Simulation summary

Crystal, System, Functional, Remark, Result
Pca2_1 Hf0.5Zr0.5O2 (100) slab in vacuum (6 cation layers), "polar axis c, Hf and Zr in alternate planes, with 2 NH3 taken up on each face per 26 Å² cell", one-shot HSE06 on r²SCAN+rVV10 orbitals and geometries, not checked against measurements; the lowest empty level may be a vacuum state; sensitive to the arrangement of H; the k-mesh can miss a band edge, E_vac − E_CBM at the positive polar face 0.58 eV; electron affinity (EA) on the face with negative polarisation charge 1.30 eV; calculated Eg (counting any surface states) 3.69 eV
Pca2_1 HfO2 (101) slab in vacuum (8 cation layers), "polar axis c, with 1 × (O replaced by N on the positive face and O replaced by F on the negative face) per 36 Å² cell", one-shot HSE06 on r²SCAN+rVV10 orbitals and geometries, not checked against measurements; the k-mesh can miss a band edge, "electron affinity (EA) based on the bulk conduction band edge, on the face with positive polarisation charge 1.46 eV; electron affinity χ of the negatively poled surface, referenced to the bulk conduction band minimum 2.19 eV"
vacuum-separated ZrO2 (100) slab containing 6 cation planes and constructed from the antipolar orthorhombic structure (space group Pbca), "indexed on a 10.1 × 5.3 × 5.1 Å cell, at -1.5% biaxial strain, bare", HSE06 on r²SCAN+rVV10 geometries, not checked against measurements; the k-mesh can miss a band edge, "EA (bulk band edge, mean of both faces) 2.90 eV"
a free-standing (010) film of 2 cation layers cut from brookite (Pbca) TiO2, "indexed on a 9.2 × 5.4 × 5.1 Å cell, bare", one-shot HSE06 on r²SCAN+rVV10 orbitals and geometries, "not checked against measurements; the film left that phase as it relaxed, and what it became depends on the search; one-shot gaps come out too wide in this compound; the k-mesh can miss a band edge", electron affinity E_vac − EC (avg. of both sides) 3.82 eV; calculated Eg (counting any surface states) 5.47 eV